Computed values

Compound  Symmetry  Case  Theory  Result
Al2MnWO8  Cmmm  Ga substituting for Al, 1 in 4  r2SCAN+rVV10  net spin moment of the cell 6 μB; largest spin moment on one atom 2.594 μB
Rb₃LuSc₂Po₆  C2/m, monoclinic  -  LC-ωPBE  bulk modulus 31 GPa